Task: estimate the r²SCAN+rVV10 result for the reaction O-H* + MoO2Cl2 → O-MoO2Cl* + HCl at a full inhibitor layer of (dimethylamino)dimethyl(octyl)silane (bound by SiMe2(nOct)(NMe2) + H* → SiC10H23* + C2H7N; 2.8 per nm²), less one molecule per cell, on amorphous SiO2 with 4.1 OH/nm² (1.45 nm² periodic slab model) (remark: one patch of a glass that a learned potential made; the reference layer relaxed to a lower form; the slab has a lower form).
Answer: d(H–Cl) of the reacting pair at the TS 1.51 angstrom, d(Mo–O) of the reacting pair at the TS 1.97 angstrom, d(O–H)_TS, shortest of 3 reacting pairs 0.99 angstrom, TS O–H distance (reacting, longest of 3) 1.62 angstrom and d(Mo–Cl) of the reacting pair at the TS 2.68 angstrom

Q: What does r²SCAN+rVV10 give for the reaction O-H* + HfCl4 → O-HfCl3* + HCl at a full inhibitor layer of phenylphosphonic acid (bound by PhPO3H2 + OH* → PC6H5O3* + H* + H2O; 3.3 per nm²) on amorphous HfO2 with 6.7 OH/nm² (1.19 nm² periodic slab model) (remark: an unconfirmed saddle; one patch of a glass that a learned potential made)?
A: The d(H–Cl) of the reacting pair at the TS is 1.44 angstrom, the d(Hf–O) of the reacting pair at the TS is 2.25 angstrom, the d(O–H) of the reacting pair at the TS is 1.42 angstrom and the d(Hf–Cl) of the reacting pair at the TS is 3.59 angstrom.

Q: What does r²SCAN+rVV10 give for the reaction O-H* + MoO2Cl2 → O-MoO2Cl* + HCl at a full inhibitor layer of pinacolborane (bound by HBpin + H* → BC6H12O2* + H2; 2.7 per nm²), less one molecule per cell, on amorphous Al2O3 with 7.2 OH/nm² (1.11 nm² periodic slab model) (remark: one patch of a glass that a learned potential made; the slab has a lower form)?
A: The d(H–Cl) of the reacting pair at the TS is 1.49 angstrom, the d(Mo–O) of the reacting pair at the TS is 1.92 angstrom, the d(O–H) of the reacting pair at the TS is 1.31 angstrom and the d(Mo–Cl) of the reacting pair at the TS is 2.84 angstrom.